DFT results

Sc8CuC4 (I4/m) was studied in DFT-r2SCAN, where its electronic DOS at the Fermi energy equals 0.49 per eV per atom.

Within DFT-r2SCAN, Bi2Ti2CaO (No. 123) is found to have an electronic DOS at the Fermi energy of 0.24 per eV per atom.

Within DFT-r2SCAN, GaSc3O (No. 12) is found to have an electronic DOS at the Fermi energy of 0.50 per eV per atom.

Zn5Cu6V (No. 65) was studied in DFT-r2SCAN, where its electronic DOS at the Fermi energy equals 0.28 per eV per atom.

AmTl3S3 (No. 11) was studied in r²SCAN+rVV10, where its electronic DOS at the Fermi energy equals 0.39 per eV per atom.

Np2Sb (P63/mmc) was studied in DFT-r2SCAN, where its electronic DOS at the Fermi energy equals 1.47 per eV per atom.

Within r²SCAN+rVV10, Bi2Mg (No. 63) is found to have an electronic DOS at the Fermi energy of 0.52 per eV per atom.

Ca2Pd2Sb (C2/c) was studied in DFT-r2SCAN, where its electronic DOS at the Fermi energy equals 0.37 per eV per atom.

PdMnZr4 (No. 124) was studied in DFT-r2SCAN, where its electronic DOS at the Fermi energy equals 0.91 per eV per atom.

Within DFT-r2SCAN, Cu3Ca2SrBaTlO9 (No. 6) is found to have an electronic DOS at the Fermi energy of 0.16 per eV per atom.

Within DFT-r2SCAN, InRhRu2Sc4 (No. 166) is found to have an electronic DOS at the Fermi energy of 0.61 per eV per atom.

Within r²SCAN+rVV10, Tl2TeSe3 (No. 15) is found to have an electronic DOS at the Fermi energy of 0.029 per eV per atom.

Within DFT-r2SCAN, NpNiSi3 (I4mm) is found to have an electronic DOS at the Fermi energy of 0.30 per eV per atom.

Sc8C3ON3 (R-3m) was studied in DFT-r2SCAN, where its electronic DOS at the Fermi energy equals 0.45 per eV per atom.

BaRuSb2 (Cmcm) was studied in r²SCAN+rVV10, where its electronic DOS at the Fermi energy equals 0.58 per eV per atom.

CuNbZr2 (No. 123) was studied in DFT-r2SCAN, where its electronic DOS at the Fermi energy equals 1.02 per eV per atom.

Ru2I5Br (Amm2) was studied in r²SCAN+rVV10, where its electronic DOS at the Fermi energy equals 0.15 per eV per atom.

Within DFT-r2SCAN, Ga7Cu5Sr (No. 44) is found to have an electronic DOS at the Fermi energy of 0.27 per eV per atom.

Within DFT-r2SCAN, BaAuSi (P213) is found to have an electronic DOS at the Fermi energy of 0.34 per eV per atom.

Within DFT-r2SCAN, FeV10 (No. 12) is found to have an electronic DOS at the Fermi energy of 1.12 per eV per atom.

Within DFT-r2SCAN, Zn4Pd2Ca3 (No. 12) is found to have an electronic DOS at the Fermi energy of 0.57 per eV per atom.

Al3Nb2 (No. 43) was studied in DFT-r2SCAN, where its electronic DOS at the Fermi energy equals 0.53 per eV per atom.

Within r²SCAN+rVV10, AuBaF (No. 63) is found to have an electronic DOS at the Fermi energy of 0.063 per eV per atom.

SnRhCa2Ge (No. 12) was studied in DFT-r2SCAN, where its electronic DOS at the Fermi energy equals 0.53 per eV per atom.

AuAg3Ba8 (No. 166) was studied in r²SCAN+rVV10, where its electronic DOS at the Fermi energy equals 0.73 per eV per atom.

Within DFT-r2SCAN, Cu3Si (Pm-3n) is found to have an electronic DOS at the Fermi energy of 0.35 per eV per atom.

Nb2Pt9Ag (P4/mmm) was studied in DFT-r2SCAN, where its electronic DOS at the Fermi energy equals 0.43 per eV per atom.

AlZnZr6 (No. 123) was studied in DFT-r2SCAN, where its electronic DOS at the Fermi energy equals 0.88 per eV per atom.

Cu5Ni (No. 38) was studied in DFT-r2SCAN, where its electronic DOS at the Fermi energy equals 0.43 per eV per atom.

HfRh2Ba3O9 (No. 164) was studied in DFT-r2SCAN, where its electronic DOS at the Fermi energy equals 0.53 per eV per atom.

Ru2Zr2Sc (No. 63) was studied in DFT-r2SCAN, where its electronic DOS at the Fermi energy equals 0.41 per eV per atom.

Within DFT-r2SCAN, Al4GaRh (No. 141) is found to have an electronic DOS at the Fermi energy of 0.30 per eV per atom.